Task: estimate the ωB97M-V//r2SCAN+rVV10 result for a full inhibitor layer of butanethiol (bound by BuSH + OH* → C4H9S* + H2O) on amorphous SiO2 with 4.1 OH/nm² (surface cell area 1.45 nm², 3.4 molecules nm⁻²) (remark: r2SCAN+rVV10 missed its lab check on layers' densities and losses; one patch of a glass that a learned potential made; the full layer is unfavourable at 200 °C and 100 Pa; the slab has a lower form; this layer may not form).
Answer: mean reaction energy per molecule 0.29 eV and reaction energy of putting back the most weakly held molecule 0.57 eV

Q: What does r2SCAN+rVV10 give for tetragonal (P42/nmc) Hf0.5Zr0.5O2:Mg with Mg at a cation-site fraction of 3.12% and compensating V_O at an O-site fraction of 1.56% (Zr16Hf15MgO63 SQS supercell, one configuration, matched to the polar phase's (001) plane at -2% biaxial strain, own lowest-energy orientation)?
A: The O effective coordination number is 3.3 and the d_mean(O), bond length is 2.136 angstrom.

Q: What does r2SCAN meta-GGA give for an O atom (bonded to 1 In and 2 Ga; 3.42 Å from the defect) at an O vacancy (charge +2; the missing O was bonded to 1 In, 2 Ga and 1 Zn; nearest metals Ga at 2.2 Å, Ga at 2.2 Å, In at 2.3 Å, Zn at 2.7 Å and In at 3.3 Å) in a-InGaZnO4 (remark: such values missed their lab check; a learned potential made the glass)?
A: The oxygen-17 quadrupolar coupling C_Q is 6.14 MHz and the EFG tensor asymmetry is 0.55.

Task: estimate the harmonic transition-state theory on RPBE//rev-vdW-DF2 result for the reaction Ru(CH2CHCHCH2)(PhEt)* → Ru(cyclo[C(CHCH3)CHCHCHCHCH])(CH2CHCHCH2)* + H* on Ru(0001) precovered with 7.5 NH per nm² (1.59 nm² cell, PhEt: ethylbenzene) (remark: may be too fast, as any rise to the separated fragments isn't counted; the reactant is unbound in this method, so this means little).
Answer: log10 of the forward rate constant in s⁻¹ at 200 °C 7.3, log10 of the forward rate constant in s⁻¹ at 300 °C 8.2 and log10 of the forward rate constant in s⁻¹ at 400 °C 8.9